Calculated properties

r²SCAN run on amorphous InGaZnO4 of low density (4.75 g/cm³), In atom (bonded to 4 O at 2.01 to 2.07 Å), defect-free, quenched sample 2 (remark: such values missed their lab check, which had only other elements; a learned potential made the glass) finished: quadrupole coupling C_Q of ¹¹⁵In = 258 MHz, field-gradient asymmetry η = 0.70
r²SCAN run on amorphous indium-gallium oxide (1:2 In:Ga), In atom (bonded to 6 O at 2.09 to 2.28 Å), defect-free, quenched sample 2 (remark: such values missed their lab check, which had only other elements; a learned potential made the glass) finished: quadrupole coupling C_Q of ¹¹⁵In = 184 MHz, field-gradient asymmetry η = 0.76
HSE06 on r2SCAN geometries run on a-InGaZnO (In:Ga:Zn = 2:1:1), In atom (neighbours O at 2.08, 2.12, 2.14, 2.18, 2.38 and 2.49 Å; nearest metal Ga at 3.06 Å; 2.59 Å from the defect) at interstitial H (charge +1; as a hydroxyl; nearest metals Zn at 2.6 Å, In at 2.6 Å, In at 2.6 Å, Zn at 3.0 Å and Ga at 3.0 Å) (remark: such values missed their lab check, which had only other elements; a learned potential made the glass) finished: quadrupole coupling C_Q of ¹¹⁵In = 304 MHz, field-gradient asymmetry η = 0.55
r²SCAN run on amorphous In-Ga-Zn oxide (In:Ga:Zn = 10:1:1), In atom (bonded to 6 O; to 5 O without the defect; 3.37 Å from the defect) at an O vacancy (charge +2; the missing O was bonded to 3 In; nearest metals In at 2.3 Å, In at 2.3 Å, In at 2.5 Å, In at 3.1 Å and In at 3.2 Å) (remark: such values missed their lab check, which had only other elements; a learned potential made the glass) finished: quadrupole coupling C_Q of ¹¹⁵In = 93 MHz, field-gradient asymmetry η = 0.15